DFT results

1. Si3N4(10-10) (β phase, NH2: 4.5 nm⁻², NH: 4.5 nm⁻²), surface Si atom (bonded to 3 N, and to O of the adsorbate; 1.8 Å below the adsorbate-free surface's top heavy atom) beside the adsorbed product of the step NH2* + HCOOH → O2CH* + NH3, adsorbed at a surface density of 0.76 × 10¹⁴ per cm²: HSE06 ΔSCF on r2SCAN+rVV10 geometries (remark: its lab check passed, but had no case like this; the product may have lower forms) EB(Si 2p3/2) (adsorbate-free surface E_vac = 0, calibrated to one experimental line) 106.31 eV, XPS chemical shift of Si 2p3/2 from the substrate component 0.72 eV